Calculated properties

Crystal	Symmetry	Functional	Mean distance from Ti to its 11 nearest neighbours [Å]	Mean distance from Zr to its 11 nearest neighbours [Å]
Zr2TiPt2Ni	P21/m	PBEsol	2.915	2.956